Relaxed structures from a DFT study of a free-standing (101) film of 8 cation layers cut from polar orthorhombic (Pca21) ZrO2; polar axis c, with 1 NH3 taken up on each face per 37 Å² cell

They can include metastable forms, forms that only their symmetry keeps from distorting, and reference structures, such as a clean host or a free molecule. Many lattices were held, and may come from another functional. Learned potentials proposed many of the starting structures, and made any amorphous part.

A film (6 H, 2 N, 32 O and 16 Zr atoms), relaxed in r2SCAN+rVV10:
56
Lattice="5.0622 0 0 0 7.3253 0 0 0 31.8" pbc="T T F"
H 0.897 1.215 6.991
H 4.911 7.302 7.2
N 0.462 0.622 7.689
H 4.704 2.143 8.508
O 4.614 2.9 9.136
O 2.431 5.722 9.341
Zr 1.273 0.056 9.565
O 2.137 2.045 9.684
O 5.047 5.704 9.734
Zr 1.219 4.03 9.766
O 4.988 0.61 11.032
Zr 3.642 2.138 11.103
O 2.556 4.097 11.301
Zr 3.764 5.792 11.276
O 2.494 0.091 11.419
O 0.036 3.718 11.493
O 2.638 2.204 12.935
O 5.022 6.003 12.895
Zr 1.288 0.256 13.167
Zr 1.326 3.826 13.194
O 2.481 5.589 13.348
O 0.161 1.933 13.443
O 2.578 0.392 14.764
O 0.025 4.115 14.791
Zr 3.811 5.714 14.909
Zr 3.837 2.037 14.956
O 2.544 3.661 15.095
O 0.047 7.315 15.141
O 0.052 2.195 16.595
O 2.625 5.858 16.594
Zr 1.332 0.148 16.757
Zr 1.326 3.825 16.798
O 2.603 1.773 16.902
O 0.13 5.492 17.042
O 2.79 3.891 18.215
O 0.177 0.369 18.453
Zr 3.841 1.961 18.545
Zr 3.847 5.599 18.597
O 2.713 0.009 18.735
O 0.144 3.56 18.839
O 2.523 2.124 20.206
Zr 1.397 0.068 20.328
O 2.339 5.366 20.316
O 4.902 5.902 20.429
Zr 1.17 3.676 20.618
O 0.047 1.554 20.842
O 2.681 0.108 21.96
O 4.825 3.79 22.009
Zr 3.596 5.43 22.084
Zr 3.616 2.032 22.2
O 2.39 3.697 22.383
N 4.621 6.134 23.717
O 4.167 1.726 24.062
H 0.27 5.581 24.184
H 4.556 7.045 24.163
H 4.455 2.25 24.809

A film (6 H, 2 N, 32 O and 16 Zr atoms), relaxed in r2SCAN+rVV10:
56
Lattice="5.0622 0 0 0 7.3253 0 0 0 32" pbc="T T F"
H 2.157 4.57 6.976
H 3.249 3.703 7.856
N 2.496 4.385 7.912
H 2.861 5.276 8.328
O 0.08 2.107 9.434
O 2.966 6.591 9.477
O 2.527 1.998 9.738
Zr 1.27 3.698 9.84
Zr 1.349 0.339 9.964
O 0.447 5.644 10.023
O 3.057 4.143 10.811
Zr 3.822 2.155 11.296
Zr 3.803 5.957 11.285
O 0.015 0.455 11.584
O 2.529 0.325 11.719
O 0.506 3.325 11.692
O 3.066 2.714 13.13
O 5.055 5.634 13.07
O 2.518 5.497 13.25
Zr 1.24 0.005 13.395
Zr 1.265 3.83 13.531
O 0.535 1.836 13.985
O 3.054 0.331 14.501
Zr 3.777 5.673 14.944
Zr 3.793 2.137 15.086
O 5.061 4.012 15.222
O 0.534 6.756 15.31
O 2.524 3.839 15.355
O 0.016 1.86 16.758
O 3.104 6.183 16.795
O 2.543 1.688 16.927
Zr 1.261 3.547 17.05
Zr 1.297 7.315 17.107
O 0.58 5.356 17.673
O 3.044 3.83 18.159
Zr 3.796 1.871 18.64
O 0.065 0.233 18.778
Zr 3.853 5.623 18.765
O 2.613 7.32 18.949
O 0.392 3.093 19.033
O 2.741 2.127 20.422
O 2.494 5.203 20.448
O 5.041 5.65 20.649
Zr 1.402 7.217 20.604
Zr 1.235 3.556 20.873
O 0.304 1.392 21.338
O 2.78 7.289 22.105
O 4.897 3.634 22.289
Zr 3.691 5.304 22.298
Zr 3.69 1.927 22.412
O 2.452 3.635 22.599
O 4.727 6.102 23.745
H 4.684 7.022 24.09
N 3.989 1.431 24.422
H 3.325 0.958 25.024
H 4.551 2.039 25.01
